Simulation summary

Within HSE06 with r2SCAN's spin-orbit shift, the SnSe2/MoTe2 vdW heterojunction (remark: unreliable, as it has next to no gap) is found to have a computed band gap of the bottom layer of 1.37 eV and a computed band gap of the top layer of 1.45 eV.